Q: What does GGA-PBE give for monoclinic MoCrB₈ (C2/m) (at 9 GPa)?
A: The lattice parameter a is 7.399 Å, the lattice constant b is 2.872 Å, the lattice constant c is 7.377 Å, the density is 5.021 g/cc, the average nearest-neighbor distance is 1.816 Å and the d_min(Mo–first shell) is 2.159 Å.

Task: estimate the PBE+D3(BJ) result for trigonal LiGaSSe (P3m1) (-1% biaxial strain in the (0001) plane).
Answer: calculated electronic band gap 0.00 eV

Q: What does PET-OMat-S (machine-learned potential) give for Au4Al5In3 (P-42m)?
A: The ΔE_f is -0.34 eV atom⁻¹.

Task: estimate the GGA-PBE result for scheelite-type strontium molybdate (+3% uniaxial strain along [001], other dimensions held).
Answer: E_strained − E_unstrained 3.256 meV/atom and uniaxial stress σ (positive in tension) 2.520 GPa

Task: estimate the GGA-PBEsol result for trigonal Ga₃N₂P (P3m1).
Answer: V/N 14.0 A^3/atom

Task: estimate the PBE+D3(BJ) result for trigonal Sn₂SSe₃ (P3̄m1) (-0.5% biaxial strain in the (0001) plane).
Answer: V/N 24.7 A^3/atom

Q: What does HSE06@PBE give for hexagonal ZrSiC₂ (P6₃mc)?
A: The calculated electronic band gap is 1.60 eV.

Q: What does SevenNet-0+D3(BJ) (machine-learned potential) give for rhombohedral AsSbSe₂Te (R3m) (remark: without LO-TO splitting)?
A: The highest phonon wavenumber at q = 0 (without LO–TO splitting) is 192 cm⁻¹.